DFT results

Ir₂Rh₅Cr [I4/mmm]
functional: DFT (r2SCAN)
real part of the dielectric constant at a wavelength of 633 nm: -25
optical dielectric constant (imaginary part, 633 nm): 40

Ga₃Nb₅ [I4/mcm]
functional: DFT (r2SCAN)
real part of the dielectric constant at a wavelength of 633 nm: 5.9
optical dielectric constant (imaginary part, 633 nm): 23

Sn₂PdMgSr [P4/nmm]
functional: DFT (r2SCAN)
real part of the dielectric constant at a wavelength of 633 nm: 1.7
optical dielectric constant (imaginary part, 633 nm): 11

Au₂S (gold(I) sulfide) [P4/nmm]
functional: r2SCAN+rVV10
real part of the dielectric constant at a wavelength of 633 nm: 8.8
optical dielectric constant (imaginary part, 633 nm): 7.8